Computed values

SiGe2N4 (space group #11) / DFT-PBE / VRH shear modulus G 89.92 GPa / Hill-averaged Young's modulus 233.6 GPa / enthalpy of mixing ΔH_mix from the P63/m end members Ge3N4 and Si3N4 9.066 meV per atom
Si2GeP3, atomically thin sheet / HSE06@PBE (remark: doubtful: the result may have an error that comes from the set-up or the analysis) / VBM depth below vacuum 6.16 eV